{"formula": "orthorhombic Cu₄Tm₃Si₄", "sg": "Immm", "xc": "r2SCAN meta-GGA", "formation energy [eV per atom]": -0.67}
{"formula": "orthorhombic SnTi₃LaSb₃", "sg": "Fmmm", "xc": "r2SCAN meta-GGA", "formation energy [eV per atom]": -0.73}
{"formula": "hexagonal Y₅La₄Ba", "sg": "P6̄m2", "xc": "DFT (PBE)", "formation energy [eV per atom]": 0.05}
{"formula": "rhombohedral NbFeMn₂O₆", "sg": "R3", "xc": "r²SCAN+U", "formation energy [eV per atom]": -2.30}
{"formula": "monoclinic Ir₂Ni₂Re", "sg": "C2/m", "xc": "r2SCAN meta-GGA", "formation energy [eV per atom]": -0.08}
{"formula": "TiPt2Au", "sg": "P4/nmm", "xc": "r2SCAN meta-GGA", "formation energy [eV per atom]": -0.72}
{"formula": "orthorhombic OsErSi", "sg": "Pnma", "xc": "r2SCAN meta-GGA", "formation energy [eV per atom]": -0.79}
{"formula": "β-V₂Mg₂O₇", "xc": "r2SCAN meta-GGA", "formation energy [eV per atom]": -2.77, "experimental value": "formation enthalpy = -2835.9 kJ/mol (triclinic, 298 K)"}
{"formula": "Ir3InB4", "sg": "P63/m", "xc": "r2SCAN meta-GGA", "formation energy [eV per atom]": 0.00}
{"formula": "ScOF", "sg": "Fdd2", "xc": "r2SCAN meta-GGA", "formation energy [eV per atom]": -4.06}
{"formula": "trigonal Mg₅Li₄O₇", "sg": "P3̄m1", "xc": "r2SCAN meta-GGA", "formation energy [eV per atom]": -2.58}
{"formula": "Lu2MgTe4", "sg": "Fd-3m", "xc": "r²SCAN+rVV10", "formation energy [eV per atom]": -1.40}
{"formula": "tetragonal Cu₂BaTe₂", "sg": "I4/mmm", "xc": "r²SCAN+rVV10", "formation energy [eV per atom]": -0.82}
{"formula": "monoclinic NbO₂Br", "sg": "P2₁/m", "xc": "r²SCAN+D4", "formation energy [eV per atom]": -2.38}
{"formula": "hexagonal AgBaAs", "sg": "P6₃/mmc", "xc": "r2SCAN meta-GGA", "formation energy [eV per atom]": -0.95}
{"formula": "ZnSbF7", "sg": "Imma", "xc": "r²SCAN+rVV10", "formation energy [eV per atom]": -2.53}
{"formula": "monoclinic InYK₂O₄", "sg": "P2/m", "xc": "r2SCAN meta-GGA", "formation energy [eV per atom]": -2.39}
{"formula": "hcp Zn", "sg": "P63/mmc", "xc": "r2SCAN meta-GGA", "formation energy [eV per atom]": 0.00}
{"formula": "tetragonal Cu₃YBa₂O₆", "xc": "r2SCAN meta-GGA", "formation energy [eV per atom]": -2.13}
{"formula": "orthorhombic Pt₂AcGe", "sg": "Cmcm", "xc": "r2SCAN meta-GGA", "formation energy [eV per atom]": -1.07}
{"formula": "AlB2-type Ni₂Th", "xc": "r²SCAN+rVV10", "formation energy [eV per atom]": -0.35}
{"formula": "RaCuP", "sg": "P63/mmc", "xc": "r²SCAN+rVV10", "formation energy [eV per atom]": -0.75}
{"formula": "rhombohedral Sm₂SiI₂", "sg": "R3̄m", "xc": "rev-vdW-DF2", "formation energy [eV per atom]": -1.17}
{"formula": "orthorhombic Yb₃KSi₅", "sg": "Cmcm", "xc": "r²SCAN+rVV10", "formation energy [eV per atom]": -0.53}